Calculated properties

[GGA-PBEsol] ordered Ta₀.₂₅Nb₀.₇₅Co₂ (Imm2) (remark: doubtful): total magnetic moment per atom = 0.15 Bohr magnetons per atom
[HSE] MnFe₂Ni₃ (P4/nmm), (101) surface plane, 9.9 Å slab: total magnetic moment per atom = 2.04 Bohr magnetons per atom
[r²SCAN] La₃MnFeSb₃O₁₄ (R3̄m): total magnetic moment per atom = 0.41 Bohr magnetons per atom
[HSEsol] BaSrCrO₄ (P2₁/m), (100) surface plane, 11.1 Å slab: total magnetic moment per atom = 0.29 Bohr magnetons per atom
[GGA-PBEsol] dicobalt germanide (Co₂Ge), (100)-oriented slab, approximately 7 Å thick, with Pt on the outermost Co sites: total magnetic moment per atom = 0.47 Bohr magnetons per atom
[r²SCAN] Zr₅RuFe₄ (P4/mmm), (110) surface plane, 8.9 Å slab: total magnetic moment per atom = 0.47 Bohr magnetons per atom
[r²SCAN] Co₃NiAl₃ (R3m), (112̄0) surface plane, 5.3 Å slab: total magnetic moment per atom = 0.83 Bohr magnetons per atom
[HSE] PdNi₅ (P3̄m1), (101̄0) surface plane, 6.6 Å slab (remark: doubtful: the cells may be in different spin or electronic states, so their differences needn't come from the stated change): total magnetic moment per atom = 0.77 Bohr magnetons per atom
[HISS] PbFCl-type NdSeF: total magnetic moment per atom = 1.00 Bohr magnetons per atom
[PBEsol+SOC] NpO2 (Fm-3m), (311) surface, 8.0 Å film: total magnetic moment per atom = 0.89 Bohr magnetons per atom
[rVV10] HfMn₄As₂ (P4₂/mnm), (100) surface plane, 10.4 Å slab (remark: doubtful): total magnetic moment per atom = 0.39 Bohr magnetons per atom
[GGA-PBEsol] Fe₂Pd₈Ag (C2/m), (100) surface plane, 13.2 Å slab: total magnetic moment per atom = 0.82 Bohr magnetons per atom